Calculated properties

- α-cristobalite SiO2(101) with 4.9 OCH3 per nm², etch step (*O)3Si(OCH3) + HF(g) + H2O(g) → (*O)3SiF + CH3OH(g) + H2O(g) (HF replacing OCH3, with H2O as the proton's relay), 1.63 nm² cell: transition-state theory on HSE06-D3(BJ)//r²SCAN+rVV10 with a CCSD(T) cluster correction (remark: r2SCAN+rVV10 missed its lab check on barriers) log10 of the rate constant in s⁻¹ for reaction from the adsorbed state at 25 °C -7.0, log10 of the rate constant in s⁻¹ for reaction from the adsorbed state at 250 °C 0.7, log10 of the rate constant in s⁻¹ for reaction from the adsorbed state at 600 °C 4.8